With HSE06 on r2SCAN geometries, we obtain for an O atom (bonded to 2 In, 1 Ga and 1 Zn; to 1 In, 1 Ga and 2 Zn without the defect; 2.81 Å from the defect) at interstitial H (charge -1; as H on metal; nearest metals Zn at 1.6 Å, Zn at 1.7 Å, In at 3.2 Å, In at 3.2 Å and Ga at 3.3 Å) in amorphous InGaZnO4 (a-InGaZnO4) (remark: such values missed their lab check; a learned potential made the glass; usually not the lowest form at this charge) a ¹⁷O quadrupolar coupling constant C_Q of 0.76 MHz.

Calculations on a-In-Ga-Zn-O (In:Ga:Zn = 1:3:2) containing an O_i defect (charge -2, as an oxide ion, with O bonded to Ga at 1.86 Å, Zn at 1.94 Å, Zn at 2.02 Å, Zn at 2.43 Å) with DFT (r2SCAN) (remark: a learned potential made the glass) yield a harmonic wavenumber of the highest localised defect vibration (host immobilised) of 658 cm⁻¹ and a Bader charge on that O atom of -1.32 e.